Computed values

formula & space group & method & percent expansion of the a axis for 1% volume expansion & percentage b-axis strain at 1% volumetric strain & percent change in lattice parameter c per 1% change in volume \\
\hline
Cr$_3$B$_4$ & Immm & r2SCAN & 0.23 & 0.52 & 0.25 \\